First-principles data

When In3Al3As5Sb (P3m1) (on the lattice of In3Al3P5Sb) is calculated with LDA, the density of states within about 0.4 eV of the Fermi level is 0.067 states/eV per atom.
When La4NbSe2S (Fmmm) is calculated with r2SCAN, the density of states within about 0.4 eV of the Fermi level is 0.887 states/eV per atom.